formula	space group	system	theory	remark	result
FeRh2Pt9 intermetallic	P4/mmm, tetragonal	-	PBEsol	-	N(E) within ~0.4 eV of E_F 1.327 states/eV per atom; spin polarisation of the electronic states near the Fermi level -4.66 %; maximum spin magnetic moment on a single atom 3.258 μ_B
TaW3Se7Te	P3m1, trigonal	-	r2SCAN	doubtful: the cells may be in different spin or electronic states, so their differences needn't come from the stated change	N(E) within ~0.4 eV of E_F 0.244 states/eV per atom
yttrium copper phosphide (YCuP)	I4_1md, tetragonal	point defect Lu_{Y}, 1 in every 10 substituted	rev-vdW-DF2	-	N(E) within ~0.4 eV of E_F 0.410 states/eV per atom
palladium copper gallium arsenide (Pd4CuGaAs)	P4/mmm, tetragonal	point defect Pd_{Ga}[0], 28 atoms/cell	r²SCAN+D3(BJ)-ATM	-	N(E) within ~0.4 eV of E_F 0.341 states/eV per atom